DFT results

Calculations on a 2D slab of ordered In0.5Ga0.5Te with TPSS (remark: doubtful) yield an electron affinity of 3.98 eV.
With DFT-PBEsol, we obtain for a 2D slab of ZrSnS4 an electron affinity of 6.30 eV.
With HSE03, we obtain for a 2D slab of SnS an electron affinity of 2.93 eV.
Calculations on a 2D slab of ordered Sn0.5Ge0.5O2 with DFT-PBEsol yield an electron affinity of 5.48 eV.
With DFT-PBEsol, we obtain for a 2D slab of HfSSe (strained +1.6% along both in-plane axes) an electron affinity of 5.16 eV.
With optB88-vdW, we obtain for a 2D slab of ordered Hf0.5Zr0.5S2 (in-plane uniaxial ε = +2%, ⊥ shortest lattice translation) an electron affinity of 5.51 eV.
With HSEsol, we obtain for a 2D slab of MoSeTe (strained +1.2% along both in-plane axes) (remark: doubtful) an electron affinity of 4.23 eV.
With revPBE, we obtain for a 2D slab of BePTe3 an electron affinity of 4.48 eV.
With WC, we obtain for a 2D slab of SnPt2S6 an electron affinity of 4.48 eV.
Calculations on a 2D slab of GeSb2Se4 with rev-vdW-DF2 (remark: doubtful) yield an electron affinity of 5.78 eV.
Calculations on a sheet of Sn3MgO4 (+0.75% biaxial strain in its plane) with DFT-PBEsol (remark: doubtful) yield an electron affinity of 2.18 eV.
Calculations on a 2D slab of SnGeSeTe (uniaxially strained by +1% along a shortest lattice vector) with rev-vdW-DF2 (remark: doubtful) yield an electron affinity of 4.34 eV.
With DFT-PBE, we obtain for a 2D slab of GeBi2Te4 (strained -0.5% along both in-plane axes) (remark: doubtful) an electron affinity of 4.23 eV.
Calculations on a 2D slab of CdBi2SnS6 with DFT (r2SCAN) (remark: doubtful) yield an electron affinity of 5.41 eV.
Calculations on a 2D slab of GeSSe (keeping the SnSSe lattice) with MS2 (remark: doubtful) yield an electron affinity of 6.14 eV.
Calculations on a 2D slab of ordered WSe1.5Te0.5 (strained +2% along both in-plane axes) with DFT-PBE (remark: doubtful) yield an electron affinity of 4.05 eV.
Calculations on a 2D slab of Sb2SeTe2 with DFT-PBEsol (remark: doubtful) yield an electron affinity of 4.65 eV.
Calculations on a 2D slab of GeBiSbTe4 (in-plane uniaxial ε = +2%, ⊥ shortest lattice translation) with DFT-PBEsol (remark: doubtful) yield an electron affinity of 5.10 eV.
With HSE06@PBE, we obtain for a 2D slab of In2Ga4Se3S3 (uniaxially strained by +6% along a shortest lattice vector) (remark: doubtful) an electron affinity of 4.11 eV.
With DFT-PBEsol, we obtain for a 2D slab of Sn2AsPCl2 (remark: doubtful) an electron affinity of 4.21 eV.
Calculations on a 2D slab of SnPtS4 with DFT-PBEsol yield an electron affinity of 4.84 eV.
With DFT-PBEsol, we obtain for a 2D slab of MoS2 (uniaxially strained by +3% along a shortest lattice vector) an electron affinity of 4.28 eV.
With DFT-PBEsol, we obtain for a 2D slab of Sb2S3 (strained +1.5% along both in-plane axes) an electron affinity of 4.36 eV.
With DFT-PBE, we obtain for a 2D slab of SnSSe (remark: doubtful) an electron affinity of 5.12 eV.
Calculations on a 2D slab of Ge2PBr with HSEsol yield an electron affinity of 4.12 eV.
Calculations on a 2D slab of ordered W0.5Mo0.5Te2 (strained +0.5% along both in-plane axes) with HSE06@PBE yield an electron affinity of 3.28 eV.
With HSE03, we obtain for a 2D slab of BiSbS3 (remark: doubtful) an electron affinity of 5.08 eV.
With HSE06@PBE, we obtain for a 2D slab of GeSb2Te4 (remark: doubtful) an electron affinity of 4.41 eV.
Calculations on a 2D slab of BN (strained +1.5% along both in-plane axes) with MS2 yield an electron affinity of 0.99 eV.
With LAK, we obtain for a 2D slab of BiInSe2Te an electron affinity of 5.95 eV.
Calculations on a 2D slab of ZrPtS2Se2 (uniaxially strained by +3% along a shortest lattice vector) with MS2 (remark: doubtful) yield an electron affinity of 5.19 eV.
Calculations on a 2D slab of MoO3 (strained +0.5% along both in-plane axes) with DFT-PBEsol yield an electron affinity of 6.80 eV.